1. intermetallic Os2Al3 (I4/mmm, No. 139), isolated 3.09 nm thick (101) slab, 51 atomic layers, both faces Al-terminated and cut 0.59 Å above the next Al layer, 300 K, current along [010]: RPBE on rescaled r2SCAN geometries (remark: not checked against measurements; functionals differ widely on its moments) ballistic conductance per unit width 19.4 G₀/nm, G_ballistic/A 0.479 ×10¹⁵ S/m², Sharvin conductance per unit area relative to the bulk value 0.893, ratio of electrical conductivity to that of the bulk for a common constant relaxation time 0.695, majority-spin fraction of the ballistic conductance 50 %
2. titanium silicide TiSi (Pnma, No. 62), isolated 0.91 nm thick (010) slab, 5 atomic layers, 300 K, current along [100]: RPBE on rescaled r2SCAN geometries (remark: not checked against measurements; very sensitive to the Fermi level) ballistic conductance per unit width 1.48 G₀/nm, G_ballistic/A 0.125 ×10¹⁵ S/m², Sharvin conductance per unit area relative to the bulk value 0.515, ratio of electrical conductivity to that of the bulk for a common constant relaxation time 0.236
3. molybdenum nitride Mo2N (I4_1/amd, No. 141), isolated 0.4 nm thick (001) slab, 6 atomic layers, 300 K, current along the less conductive in-plane <100> axis: r2SCAN meta-GGA (remark: not checked against measurements) Sharvin conductance per unit width with EF shifted by -0.1 eV 1.29 G₀/nm
4. Pd2Al3 (P-3m1), free-standing 0.42 nm thick (11-20) film, 2 atomic layers, 300 K, current along [0001]: PBEsol on rescaled r2SCAN geometries (remark: not checked against measurements) ballistic conductance per unit width 5.79 G₀/nm, G_ballistic/A 1.07 ×10¹⁵ S/m², Sharvin conductance per unit area relative to the bulk value 2.31, ratio of electrical conductivity to that of the bulk for a common constant relaxation time 1.54
5. niobium arsenide NbAs (I4_1md, No. 109), isolated 4.12 nm thick (001) slab, 28 atomic layers, unlike faces with the top one Nb-terminated, 300 K, current along the less conductive in-plane <100> axis: RPBE on rescaled r2SCAN geometries (remark: not checked against measurements) ballistic conductance per unit width 8.24 G₀/nm, G_ballistic/A 0.154 ×10¹⁵ S/m², Sharvin conductance per unit area relative to the bulk value 2.87, ratio of electrical conductivity to that of the bulk for a common constant relaxation time 2.20, majority-spin fraction of the ballistic conductance 50 %
6. hafnium silicide HfSi2 (Cmcm, No. 63), isolated 2.43 nm thick (010) slab, 16 atomic layers, both faces Si-terminated and cut 2.10 Å above the next Hf layer, 300 K, current along [001]: RPBE on rescaled r2SCAN geometries (remark: not checked against measurements) Sharvin conductance per unit width with EF shifted by -0.2 eV 16.0 G₀/nm, Sharvin conductance per unit width with EF shifted by -0.1 eV 15.5 G₀/nm, Sharvin conductance per unit width with EF shifted by +0.1 eV 13.6 G₀/nm, Sharvin conductance per unit width with EF shifted by +0.2 eV 14.3 G₀/nm
7. Ir (Fm-3m), free-standing 5.01 nm thick (100) film, 26 atomic layers, 300 K, current along [001]: PBEsol on rescaled r2SCAN geometries (remark: not checked against measurements) Sharvin conductance per unit width with EF shifted by -0.2 eV 109 G₀/nm, Sharvin conductance per unit width with EF shifted by -0.1 eV 110 G₀/nm, Sharvin conductance per unit width with EF shifted by +0.1 eV 114 G₀/nm, Sharvin conductance per unit width with EF shifted by +0.2 eV 116 G₀/nm
8. intermetallic Ru2Al3 (I4/mmm, No. 139), isolated 2.14 nm thick (001) slab, 15 atomic layers, both faces Al-terminated and cut 1.26 Å above the next Ru layer, 300 K, current along [110]: PBEsol on rescaled r2SCAN geometries (remark: not checked against measurements) ballistic conductance per unit width 13.7 G₀/nm, G_ballistic/A 0.495 ×10¹⁵ S/m², Sharvin conductance per unit area relative to the bulk value 0.957, ratio of electrical conductivity to that of the bulk for a common constant relaxation time 1.04
9. ScAl (Pm-3m), free-standing 2.87 nm thick (100) film, 17 atomic layers, both faces Al-terminated, 300 K, current along [011]: RPBE on rescaled r2SCAN geometries (remark: not checked against measurements) ballistic conductance per unit width 14.9 G₀/nm, G_ballistic/A 0.398 ×10¹⁵ S/m², Sharvin conductance per unit area relative to the bulk value 1.03, ratio of electrical conductivity to that of the bulk for a common constant relaxation time 0.970
10. Re (P63/mmc), free-standing 0.63 nm thick (10-11) film, 6 atomic layers, both faces Re-terminated and cut 0.35 Å above the next layer, 300 K, current along [1-210]: PBEsol + non-self-consistent spin-orbit coupling on rescaled r2SCAN geometries (remark: not checked against measurements) ballistic conductance per unit width 10.3 G₀/nm, G_ballistic/A 1.27 ×10¹⁵ S/m², Sharvin conductance per unit area relative to the bulk value 1.31, ratio of electrical conductivity to that of the bulk for a common constant relaxation time 1.09
11. tantalum nitride TaN (Fm-3m, No. 225), isolated 1.32 nm thick (100) slab, 6 atomic layers, 300 K, current along [011]: PBEsol + non-self-consistent spin-orbit coupling on rescaled r2SCAN geometries (remark: not checked against measurements) Sharvin conductance per unit width with EF shifted by -0.2 eV 21.1 G₀/nm, Sharvin conductance per unit width with EF shifted by -0.1 eV 21.2 G₀/nm, Sharvin conductance per unit width with EF shifted by +0.1 eV 20.3 G₀/nm, Sharvin conductance per unit width with EF shifted by +0.2 eV 20.2 G₀/nm
12. nickel silicide NiSi (Pnma, No. 62), isolated 3 nm thick (010) slab, 18 atomic layers, with 3.5 H atoms/nm² adsorbed in an ordered layer on the top face, 300 K, current along [100]: PBEsol on rescaled r2SCAN geometries (remark: not checked against measurements) ballistic conductance per unit width 20.1 G₀/nm, G_ballistic/A 0.520 ×10¹⁵ S/m², Sharvin conductance per unit area relative to the bulk value 0.795, ratio of electrical conductivity to that of the bulk for a common constant relaxation time 0.631, ballistic conductance relative to the clean film along the same crystal direction 0.900
13. Au (Fm-3m), free-standing 1.19 nm thick (111) film, 5 atomic layers, with 6.8 Cl atoms/nm² adsorbed in an ordered layer on the top face, 300 K, current along [1-21]: r2SCAN meta-GGA (remark: not checked against measurements; the adsorbed atoms are so close that they probably repel and overlap) Sharvin conductance per unit width with EF shifted by -0.2 eV 11.0 G₀/nm, Sharvin conductance per unit width with EF shifted by -0.1 eV 11.4 G₀/nm, Sharvin conductance per unit width with EF shifted by +0.1 eV 11.2 G₀/nm, Sharvin conductance per unit width with EF shifted by +0.2 eV 10.8 G₀/nm
14. Co (P6_3/mmc, No. 194), isolated 0.79 nm thick (0001) slab, 4 atomic layers, with 9.6 O atoms/nm² adsorbed in an ordered layer on the top face, 300 K, current along [1-100]: RPBE on rescaled PBEsol geometries (remark: not checked against measurements) ballistic conductance per unit width 9.04 G₀/nm, G_ballistic/A 0.862 ×10¹⁵ S/m², Sharvin conductance per unit area relative to the bulk value 0.833, ratio of electrical conductivity to that of the bulk for a common constant relaxation time 0.584, majority-spin fraction of the ballistic conductance 36 %
15. intermetallic Al3Ir (P6_3/mmc, No. 194), isolated 1.94 nm thick (10-10) slab, 16 atomic layers, both faces Al-terminated, 300 K, current along [0001]: PBEsol on rescaled r2SCAN geometries (remark: not checked against measurements; partly reconstructed from the ideal cut) Sharvin conductance per unit width with EF shifted by -0.2 eV 5.53 G₀/nm, Sharvin conductance per unit width with EF shifted by -0.1 eV 5.30 G₀/nm, Sharvin conductance per unit width with EF shifted by +0.1 eV 4.82 G₀/nm, Sharvin conductance per unit width with EF shifted by +0.2 eV 5.04 G₀/nm
16. Al3Hf (I4/mmm), free-standing 1.88 nm thick (101) film, D022 structure, 21 atomic layers, both faces Al-terminated and cut 0.90 Å above the next Al layer, 300 K, current along [010]: RPBE on rescaled r2SCAN geometries (remark: not checked against measurements; partly reconstructed from the ideal cut) ballistic conductance per unit width 9.70 G₀/nm, G_ballistic/A 0.394 ×10¹⁵ S/m², Sharvin conductance per unit area relative to the bulk value 0.773, ratio of electrical conductivity to that of the bulk for a common constant relaxation time 0.640
17. molybdenum phosphide MoP (P-6m2, No. 187), isolated 0.65 nm thick (11-20) slab, 4 atomic layers, with 5.6 N atoms/nm² adsorbed in an ordered layer on the top face, 300 K, current along [0001]: RPBE on rescaled r2SCAN geometries (remark: not checked against measurements; functionals differ widely on its moments) Sharvin conductance per unit width with EF shifted by -0.2 eV 4.46 G₀/nm, Sharvin conductance per unit width with EF shifted by -0.1 eV 5.01 G₀/nm, Sharvin conductance per unit width with EF shifted by +0.1 eV 5.08 G₀/nm, Sharvin conductance per unit width with EF shifted by +0.2 eV 4.65 G₀/nm
18. intermetallic Nb3Al (Pm-3n, No. 223), isolated 1.09 nm thick (111) slab, 15 atomic layers, both faces Al-terminated, 300 K, current along [10-1]: PBEsol + non-self-consistent spin-orbit coupling on rescaled r2SCAN geometries (remark: not checked against measurements) ballistic conductance per unit width 3.17 G₀/nm, G_ballistic/A 0.227 ×10¹⁵ S/m², Sharvin conductance per unit area relative to the bulk value 0.243, ratio of electrical conductivity to that of the bulk for a common constant relaxation time 0.112
19. cobalt silicide CoSi (P2_13, No. 198), isolated 0.62 nm thick (110) slab, 12 atomic layers, both faces Si-terminated and cut 0.58 Å above the next Co/Si layer, with 3.7 F atoms/nm² adsorbed in an ordered layer on the top face, 300 K, current along [001]: RPBE on rescaled r2SCAN geometries (remark: not checked against measurements; functionals differ widely on its moments) Sharvin conductance per unit width with EF shifted by -0.2 eV 2.10 G₀/nm, Sharvin conductance per unit width with EF shifted by -0.1 eV 2.40 G₀/nm, Sharvin conductance per unit width with EF shifted by +0.1 eV 1.94 G₀/nm, Sharvin conductance per unit width with EF shifted by +0.2 eV 2.21 G₀/nm
20. palladium silicide PdSi (Pnma, No. 62), isolated 0.56 nm thick (100) slab, 8 atomic layers, both faces Si-terminated and cut 0.97 Å above the next Pd layer, 300 K, current along [001]: PBEsol + non-self-consistent spin-orbit coupling on rescaled r2SCAN geometries (remark: not checked against measurements) Sharvin conductance per unit width with EF shifted by -0.2 eV 4.10 G₀/nm, Sharvin conductance per unit width with EF shifted by -0.1 eV 3.55 G₀/nm, Sharvin conductance per unit width with EF shifted by +0.1 eV 1.94 G₀/nm, Sharvin conductance per unit width with EF shifted by +0.2 eV 2.09 G₀/nm